Computed values

methylated a-SiO<sub>2</sub> (SiOCH model) with 2.8 Si-CH<sub>3</sub> and 1.4 OH per nm², reaction O-H* + Hf(NMe2)4 → O-Hf(NMe2)3* + HNMe2 (Hf(NMe2)4 = tetrakis(dimethylamido)hafnium), 1.45 nm² cell by ωB97M-V//r²SCAN+rVV10 (remark: not checked against measurements; one patch of a glass that a learned potential made; the slab may have a lower form) -> E(adsorbed products) − E(separated reactants) -2.54 eV, overall energy change of reaction from isolated reactants to isolated products -1.67 eV, product desorption energy 0.87 eV
monoclinic HfO<sub>2</sub> in P2<sub>1</sub>/c, Hf vacancy, net spin 0 μB at charge 0 and 1 μB at charge -1 by DD-r²SCAN -> ε(-/0) − E<sub>v</sub> 2.26 eV, E<sub>c</sub> − ε(-/0) 4.32 eV
Ru(acac)2(CO)2 adsorbed on Ru/Si-terminated CsCl-type RuSi(110), acac: acetylacetonate by detailed balance with unit sticking on r²SCAN+rVV10//rev-vdW-DF2 (remark: the same calculation in rev-vdW-DF2 missed its lab check on binding energies) -> log10(k<sub>des</sub>/s⁻¹) at 200 °C 8.5, log10(k<sub>des</sub>/s⁻¹) at 300 °C 10.6, log10(k<sub>des</sub>/s⁻¹) at 400 °C 12.1
gas-phase DEA reaction AcOH + e⁻ → OAc⁻ + H, parent molecule: acetic acid by PBE0-D3(BJ)//ωB97X-D3(BJ) (remark: not checked against measurements) -> reaction threshold energy from thermochemistry at 0 K 1.40 eV
CH<sub>2</sub>NH<sub>2</sub>* → CH<sub>2</sub>* + NH<sub>2</sub>* on Mo(111) by RPBE//rev-vdW-DF2 (remark: not checked against measurements) -> reaction energy with each species adsorbed separately -0.78 eV
step MoO<sub>2</sub>Cl<sub>2</sub>* + Si* → MoO<sub>2</sub>Cl* + SiCl* on Mo<sub>5</sub>Si<sub>3</sub>(110) with Si termination by rev-vdW-DF2 (remark: this method puts whole depositions too far uphill) -> reaction energy with each species adsorbed separately -0.64 eV
AlN(0001) with 0.75 ML NH<sub>2</sub> and 0.25 ML NH<sub>3</sub> together capping every top Al atom, Xe atom (no bond to the surface) of reacted XeF2 (split into Xe (with no bond to the surface), F (with no bond to the surface) and F (on Al)), coverage 1.00 per nm² by r²SCAN ΔSCF on r²SCAN+rVV10 geometries (remark: not checked against measurements; the slab has an unscreened polarization field; other products may be lower) -> E<sub>B</sub>(Xe 3d5/2) − E<sub>B</sub>(Xe 3d5/2 of Xe bonded to 2 F in gas-phase XeF<sub>2</sub>) -4.97 eV, initial-state contribution to the xenon 3d5/2 chemical shift from xenon with 2 bonded fluorine neighbours in XeF<sub>2</sub> vapour -4.11 eV, final-state term of ΔBE(Xe 3d5/2) vs. gas-phase XeF<sub>2</sub> (reference Xe bonded to 2 F) -0.86 eV
the gas-phase insertion AlH(CH3)2 + SiCl2 → AlH(SiCl2CH3)(CH3) by ωB97X-D3(BJ) -> reacting Al-C bond length in reactant 1 1.95 Å, Al–C Mayer bond order in the first reactant (reacting bond) 1.06, Hirshfeld charge of Al in the first reactant 0.55 e
a free-standing (11-20) film of 5 cation layers cut from hexagonal (P-3m1) La2O3, indexed on a 3.9 × 3.9 × 6.1 Å cell, bare by LDA on r²SCAN+rVV10 geometries (remark: not checked against measurements) -> surface energy per unit area (mean of both faces) 1.22 J/m^2, energy relative to the bulk hexagonal (P-3m1) phase 629.2 meV per cation, absolute difference in E<sub>vac</sub> between the top and bottom surfaces 0.00 eV
MgO in Fm-3m, in shear on (111) along [-1-12], other stresses relaxed by DFT (r2SCAN) (remark: past the first instability in r2SCAN) -> shear force per unit deformed area at 17.5% shear strain 15.3 GPa, shear force per unit deformed area at 21% shear strain 16.5 GPa, shear force per unit deformed area at 24.5% shear strain 17.0 GPa, shear force per unit deformed area at 28% shear strain 17.1 GPa, shear force per unit deformed area at 31.5% shear strain 16.7 GPa, shear force per unit deformed area at 35% shear strain 16.0 GPa
reactant complex of the gas-phase ligand exchange SiHCl3 + Al(N(CH3)2)3 → SiHCl2N(CH3)2 + Al(N(CH3)2)2Cl, singlet by PW6B95-D3(BJ)//ωB97X-D3(BJ) (remark: not checked against measurements) -> enthalpy at 298 K with respect to the infinitely separated reactants -37.0 kJ mol⁻¹
beta-Ga<sub>2</sub>O<sub>3</sub> in C2/m, complex of H in an interstitial position and a Li-on-Ga substitution, in its lowest form at each charge by hybrid DFT (HSE06) (remark: the supercell may bias an open shell's anisotropy; not checked against measurements) -> ε(0/-1) − E<sub>VBM</sub> at ΔV/V = -1.5% (hydrostatic) 1.320 eV, ε(0/-1) − E<sub>VBM</sub> at ΔV/V = +1.5% (hydrostatic) 1.358 eV, thermodynamic transition level ε(0/-1) relative to the valence band maximum under -2% biaxial strain in the (001) plane 1.251 eV, thermodynamic transition level ε(0/-1) relative to the valence band maximum under +2% biaxial strain in the (001) plane 1.354 eV, (0/-1) charge transition level above the VBM at -1% strain under uniaxial stress along [100] 1.306 eV, (0/-1) charge transition level above the VBM at +1% strain under uniaxial stress along [100] 1.372 eV
gas-phase dissociative ionization e⁻ + TaCl4(OMe) → TaCl4 + OCH3⁺ (rearranged) + 2 e⁻ by r²SCAN-D4//ωB97X-D3(BJ) (remark: not checked against measurements) -> reaction threshold energy from thermochemistry at 0 K 11.46 eV
Si<sub>2</sub>N<sub>2</sub>O in Cmc2<sub>1</sub>, O vacancy, in its lowest form at each charge by DFT (r2SCAN) (remark: not checked against measurements) -> relaxation volume for q = -1, E<sub>F</sub> at the VBM -4.3 Å3, relaxation volume in charge state -1 with the Fermi level at the conduction band minimum -14.9 Å3
fluorinated anatase TiO2(001), with 4.7 terminal F per nm², surface Ti atom (bonded to F and 4 O; 1.4 Å below the surface's top heavy atom; one of 6 alike) by HSE06 ΔSCF on r²SCAN+rVV10 geometries (remark: its lab check passed, but had no case like this; the real surface's full reconstruction is left out; its calibration, in a metal, may not carry over; less sure for a transition metal in a compound) -> vacuum-referenced Ti 2p3/2 core-level binding energy calibrated against one experimental peak 464.63 eV
Ru in P63/mmc, jump of one solute Re atom into a neighboring Ru vacancy, 2.64 Å jump with fractional vector 0.33, 0.67, 0.5 by DFT (r2SCAN) (remark: not checked against measurements) -> activation barrier for the jump 2.39 eV
O-vacancy defect near the interface between Al<sub>2</sub>O<sub>3</sub> and Si(001), 5.4 Å into the amorphous Al2O3 from interface 1, the upper (001) face of Si against Al2O3, at a site bonded to 4 Al by hybrid DFT (HSE06) (remark: one site in one model; one charge is only metastable; not converged with the cell's size; a lower structure may be missing; this method missed its lab check) -> ε(+2/+1) − E<sub>VBM</sub>, Si 2.16 eV, (+2/+1) charge transition level below the CBM of Si -1.04 eV, +2/+1 trap level above the valence band edge of amorphous Al<sub>2</sub>O<sub>3</sub> 4.78 eV, trap depth below the conduction band of amorphous Al<sub>2</sub>O<sub>3</sub>, +2/+1 transition 0.65 eV, ε(+2/0) − E<sub>VBM</sub>, Si 1.61 eV, (+2/0) charge transition level below the CBM of Si -0.48 eV
gas-phase ion-pair process e⁻ + Hf(SH)<sub>4</sub> → Hf(SH)<sub>3</sub>⁺ + SH⁻ + e⁻ by PBE0-D3(BJ)//ωB97X-D3(BJ) (remark: not checked against measurements) -> reaction threshold energy from thermochemistry at 0 K 8.84 eV
4H-SiC (space group P6₃mc) in which As replaces 6.25% of the C atoms (3.0×10²¹ cm⁻³), periodic array of neutral dopants, site beside 4 Si (hexagonal), at the undoped r2SCAN lattice, site symmetry 3m, no spin-orbit coupling by LAK on r²SCAN geometries (remark: not checked against measurements; another form is close in energy, and other methods may prefer it; its carriers are neither clearly free nor bound; the valence band edge is ill-defined) -> calculated mean energy of the second-lowest impurity band in the gap (above the valence band edge) 2.32 eV, calculated bottom of the second-lowest impurity band in the gap (above the valence band edge) 1.23 eV, calculated top of the second-lowest impurity band in the gap (above the valence band edge) 2.88 eV, filling of the second-lowest impurity band in the gap 50 %, share on As of the second-lowest impurity band in the gap 9 %, share on As's neighbors of the second-lowest impurity band in the gap 33 %
gas-phase reaction Sn(NEt2)2 → Sn(NEt2) + NEt2 by CCSD(T)//PBE0-D3(BJ) (remark: not checked against measurements) -> bond dissociation energy at 298 K (as an enthalpy) 247.5 kJ mol⁻¹
the gas-phase dissociative electron attachment e⁻ + (CF3)2C=CH2 → CF3C(CF2)CH2⁻ + F, parent molecule: hexafluoroisobutene by PBE0-D3(BJ)//ωB97X-D3(BJ) (remark: not checked against measurements) -> reaction threshold energy from thermochemistry at 0 K 3.60 eV
N vacancy near the interface of Al<sub>0.25</sub>Ga<sub>0.75</sub>N strained in-plane to the GaN(0001) lattice, 3.6 Å into the GaN from interface 2, the N face, (000-1), of GaN against Al0.25Ga0.75N, at a site bonded to 4 Ga by hybrid DFT (HSE06) (remark: one site in one model; this method missed its lab check) -> 69Ga isotropic hyperfine interaction at the main spin-bearing atom, charge state +2 72.6 MHz
bare α-Al2O3(0001), C atom (bonded to 3 C and Pt) of intact adsorbed Pt(MeCp)Me3, coverage 0.73 per nm² by r²SCAN on r²SCAN+rVV10 geometries -> Bader charge on C in the ground state -0.13 e, Bader charge of C with the core hole (hole charge included) -1.18 e, extra electrons in the adsorbate's Bader volumes with the core hole relative to the ground state (overestimate of charge transfer) 0.09
ordered Hf<sub>0.5</sub>Zr<sub>0.5</sub>O<sub>2</sub> in Pc, N-on-O substitution, polar orthorhombic phase, Hf and Zr in alternate (001) planes, charge -1, on the O site with 2 Hf at 2.12 to 2.24 Å and 2 Zr at 2.15 to 2.26 Å, atom: Hf with 6 O at 2.05 to 2.25 Å and 1 N at 2.09 Å, 2.1 Å from the defect by DFT (r2SCAN) -> ground-state Bader charge of Hf 2.61 e, Δq<sub>Bader</sub>(Hf) relative to the pristine bulk -0.05 e
Al<sub>3</sub>Sc in Pm-3m, V_Al–P complex, P next to 4 Sc and 8 Al by RPBE on rescaled r²SCAN geometries (remark: not checked against measurements) -> binding energy of interstitial phosphorus to the vacancy excluding ZPE (positive for attraction) 2.81 eV, P–vacancy binding energy (relative to interstitial P, positive for attraction, with r2SCAN ZPE correction) 2.84 eV
intermediate in the gas-phase exchange of ligands between HfCl<sub>4</sub> and SiH<sub>2</sub>Cl<sub>2</sub> to give HfHCl<sub>3</sub> and SiHCl<sub>3</sub>, singlet, with both the old and the new bonds by ωB97M-V//ωB97X-D3(BJ) (remark: not checked against measurements) -> enthalpy at 298 K with respect to the infinitely separated reactants 88.8 kJ mol⁻¹
gaseous Ta(NtBu)Br2, name: dibromo(tert-butylimido)tantalum by ωB97M-V//ωB97X-D3(BJ) -> Ta(5d) character of the hole left by vertical ionisation 71 %, Ta(6s) character of the hole left by vertical ionisation 26 %, RMS radius of the vertically ionized orbital 1.5 Å
β-Si<sub>3</sub>N<sub>4</sub>, Mg-on-Si substitution, net spin 1 μB at charge -1 and 0 μB at charge -2 by hybrid DFT (HSE06) (remark: such energies were too low in their lab check) -> vertical emission energy for radiative electron capture at charge state -1 3.45 eV, optical ionization energy (vertical) for electron detrapping from charge -2 5.12 eV, vertical luminescence energy for valence-band hole capture, initial defect charge -2 0.65 eV, vertical excitation energy from the VBM to the defect level, initial charge state -1 2.32 eV
the gas-phase reaction Hf(CH3O)(MeCp)2(CH3) + cyclo[NHSiH2NHSiH2] → Hf(cyclo[NSiH2NHSiH2])(CH3O)(MeCp)2 + CH4, second reactant: a molecular model of a silazane ring of two Si; surface modeled: silicon nitride by ωB97X-D3(BJ) (remark: a structure keeps a stray imaginary mode) -> entropy change of the reaction at 298 K and 1 bar -44.3 J/(mol K), reaction zero-point energy change ΔE<sub>ZPE</sub> 0.3 kJ mol⁻¹
the gas-phase ion-pair formation e⁻ + NbO2(OH) → NbO2⁺ + OH⁻ + e⁻ by PBE0-D3(BJ)//ωB97X-D3(BJ) (remark: not checked against measurements) -> reaction threshold energy from thermochemistry at 0 K 11.13 eV
H absorbed interstitially just under the Si-terminated NiSi<sub>2</sub>(111) surface, the most weakly bound atom of an adsorbed layer of 9.8 H atoms/nm² (5 per cell), with the others left on the surface, most stable site up to 2.58 Å deep by BEEF-vdW on rescaled rev-vdW-DF2 geometries (remark: the same calculation in rev-vdW-DF2 missed its lab check on pure metals) -> ΔE vs. H(ads) 1.06 eV
clean silicon (001) surface with a 2×1 reconstruction, reaction BH3(g) → BH2* + H* (dissociative adsorption; BH2 goes to the Sn atom and H to the Si atom) at the two atoms of one dimer (bare Si and bare Sn), 2.36 nm² cell by r²SCAN+rVV10 -> d(B-Sn) of the new bond, product 2.20 Å, d(H-Si) of the new bond, product 1.50 Å